DFT results

- gaseous TaI5, name: tantalum pentaiodide: r2SCAN-D4//ωB97X-D3(BJ) (remark: not checked against measurements; includes a large, rough spin-orbit shift) IE_v 8.18 eV
- gaseous PS2, name: phosphorus disulfide: CCSD(T)//ωB97X-D3(BJ) (remark: not checked against measurements) IE_v 9.26 eV, adiabatic ionisation potential (AIP) for forming the rearranged cation 8.49 eV, vertical first electron affinity 2.59 eV, AEA 3.09 eV, vertical electron detachment energy of the anion 3.32 eV
- gaseous CF3CHFCF3, name: 1,1,1,2,3,3,3-heptafluoropropane: B2GP-PLYP-D3(BJ)//ωB97X-D3(BJ) IE_v 13.63 eV, IE_ad 12.35 eV
- gaseous SiMe2(OSiH3), name: dimethyl(siloxo)silicon: PBE0-D3(BJ)//ωB97X-D3(BJ) (remark: not checked against measurements) IE_v 7.42 eV, IE_ad 6.13 eV, vertical first electron affinity 0.37 eV, AEA 1.05 eV, vertical electron detachment energy of the anion 1.73 eV
- gaseous Rh(CO), name: carbonylrhodium: CCSD(T)//ωB97X-D3(BJ) (remark: not checked against measurements) IE_v 7.97 eV, IE_ad 7.86 eV, vertical first electron affinity 1.23 eV, AEA 1.46 eV, vertical electron detachment energy of the anion 1.64 eV
- gaseous CF2Br2, name: dibromodifluoromethane: ωB97M-V//ωB97X-D3(BJ) IE_v 10.96 eV, IE_ad 10.58 eV
- gaseous SiH3(CH2SiMe3), name: (trimethylsilylmethyl)silane: CCSD(T)//ωB97X-D3(BJ) (remark: not checked against measurements) IE_v 10.29 eV, IE_ad 9.33 eV
- gaseous Ge(iPr)Cl3, name: trichloro(isopropyl)germane: PBE0-D3(BJ)//ωB97X-D3(BJ) (remark: not checked against measurements) IE_v 10.36 eV, IE_ad 9.56 eV, AEA 1.27 eV, vertical electron detachment energy of the anion 2.99 eV
- gaseous InH2(PH3), name: dihydrido(phosphine)indium: B2GP-PLYP-D3(BJ)//ωB97X-D3(BJ) (remark: not checked against measurements) IE_v 6.64 eV, IE_ad 5.76 eV, vertical first electron affinity 0.62 eV, AEA 1.14 eV, vertical electron detachment energy of the anion 1.67 eV
- gaseous MoCl(CO)2, name: dicarbonylchloromolybdenum: CCSD(T)//ωB97X-D3(BJ) (remark: not checked against measurements; a ground state's spin is unsure) IE_v 8.44 eV, IE_ad 7.92 eV, vertical first electron affinity 2.16 eV, AEA 2.57 eV
- gaseous BiCl3, name: bismuth trichloride: r2SCAN-D4//ωB97X-D3(BJ) (remark: not checked against measurements) IE_v 10.52 eV, IE_ad 10.31 eV, vertical first electron affinity 1.51 eV, AEA 2.35 eV, vertical electron detachment energy of the anion 3.70 eV
- gaseous SnCl3(OtBu), name: (tert-butoxo)trichlorotin: r2SCAN-D4//ωB97X-D3(BJ) (remark: not checked against measurements) IE_v 9.90 eV, vertical first electron affinity 0.91 eV, AEA 2.26 eV, vertical electron detachment energy of the anion 3.37 eV
- gaseous IrOI2, name: diiodooxoiridium: ωB97M-V//ωB97X-D3(BJ) (remark: not checked against measurements) IE_v 9.12 eV, AEA 3.03 eV
- gaseous MoOCl4, name: tetrachlorooxomolybdenum: PBE0-D3(BJ)//ωB97X-D3(BJ) (remark: not checked against measurements) IE_v 10.69 eV, IE_ad 10.06 eV, vertical first electron affinity 4.08 eV, AEA 4.33 eV, vertical electron detachment energy of the anion 4.49 eV
- gaseous GeCl3Br, name: bromotrichlorogermane: ωB97M-V//ωB97X-D3(BJ) IE_v 11.31 eV
- gaseous HCO, name: formyl radical: B2GP-PLYP-D3(BJ)//ωB97X-D3(BJ) (remark: not checked against measurements) IE_v 9.36 eV, AEA 0.20 eV, vertical electron detachment energy of the anion 0.49 eV
- gaseous HfCl3I, name: trichloroiodohafnium: CCSD(T)//ωB97X-D3(BJ) (remark: not checked against measurements) IE_v 10.26 eV, IE_ad 9.94 eV, AEA 1.25 eV
- gaseous ReBr4, name: rhenium tetrabromide: CCSD(T)//ωB97X-D3(BJ) (remark: not checked against measurements) IE_v 8.23 eV, IE_ad 7.86 eV, vertical first electron affinity 2.77 eV, AEA 3.61 eV, vertical electron detachment energy of the anion 4.36 eV
- gaseous SiH3CH2SiH2Me, name: 1,3-disilabutane: PBE0-D3(BJ)//ωB97X-D3(BJ) IE_v 10.44 eV, IE_ad 9.44 eV
- gaseous MnBr(CO)2, name: bromodicarbonylmanganese: ωB97M-V//ωB97X-D3(BJ) (remark: not checked against measurements) IE_v 7.48 eV, IE_ad 6.92 eV
- gaseous Y(SMe)3, name: tris(methanethiolato)yttrium: ωB97M-V//ωB97X-D3(BJ) (remark: not checked against measurements) IE_v 8.87 eV, IE_ad 8.01 eV, vertical first electron affinity 0.75 eV, AEA 0.90 eV, vertical electron detachment energy of the anion 1.06 eV
- gaseous RhF2(OH), name: difluoro(hydroxo)rhodium: CCSD(T)//ωB97X-D3(BJ) (remark: not checked against measurements) IE_v 10.90 eV, vertical first electron affinity 2.58 eV, AEA 3.07 eV, vertical electron detachment energy of the anion 3.60 eV
- gaseous SiF2(OH)2, name: difluorodihydroxysilane: PBE0-D3(BJ)//ωB97X-D3(BJ) (remark: not checked against measurements) IE_v 12.69 eV, IE_ad 11.74 eV
- gaseous In(MeCp)Me2, name: dimethyl(methylcyclopentadienyl)indium: ωB97M-V//ωB97X-D3(BJ) (remark: not checked against measurements) IE_v 7.72 eV, IE_ad 7.12 eV, EA_ad (rearranged anion structure) 0.52 eV, vertical detachment energy of the rearranged anion 1.48 eV
- gaseous SFCl, name: chlorofluorosulfur: B2GP-PLYP-D3(BJ)//ωB97X-D3(BJ) (remark: not checked against measurements) IE_v 9.78 eV, vertical electron detachment energy of the anion 3.58 eV
- gaseous LaH(OMe)2, name: hydridodimethoxolanthanum: PBE0-D3(BJ)//ωB97X-D3(BJ) (remark: not checked against measurements) IE_v 8.00 eV, adiabatic ionisation potential (AIP) for forming the rearranged cation 6.83 eV, vertical first electron affinity 0.52 eV, AEA 0.57 eV, vertical electron detachment energy of the anion 0.68 eV
- gaseous FeCpCl(CO)2, name: dicarbonylchloro(cyclopentadienyl)iron: PBE0-D3(BJ)//ωB97X-D3(BJ) (remark: not checked against measurements) IE_v 7.80 eV, IE_ad 7.56 eV, vertical first electron affinity 0.79 eV, AEA 1.49 eV, vertical electron detachment energy of the anion 2.17 eV
- gaseous Al(iPr)Cl2, name: dichloro(isopropyl)aluminium: CCSD(T)//ωB97X-D3(BJ) IE_v 10.12 eV, IE_ad 9.10 eV
- gaseous FeH, name: iron monohydride: PBE0-D3(BJ)//ωB97X-D3(BJ) (remark: not checked against measurements) IE_v 7.46 eV, IE_ad 7.47 eV, vertical first electron affinity 0.76 eV, AEA 0.82 eV, vertical electron detachment energy of the anion 0.88 eV
- gaseous BrO2, name: bromine dioxide: ωB97M-V//ωB97X-D3(BJ) (remark: not checked against measurements; spin-contaminated) IE_v 10.55 eV, IE_ad 10.53 eV
- gaseous CoF(CO)3, name: tricarbonylfluorocobalt: PBE0-D3(BJ)//ωB97X-D3(BJ) (remark: not checked against measurements; a ground state's spin is unsure) IE_v 8.85 eV, IE_ad 8.29 eV, AEA 1.63 eV
- gaseous PtCl2, name: platinum dichloride: ωB97M-V//ωB97X-D3(BJ) (remark: not checked against measurements) IE_v 10.59 eV, IE_ad 10.56 eV, vertical first electron affinity 3.45 eV, AEA 3.62 eV, vertical electron detachment energy of the anion 3.75 eV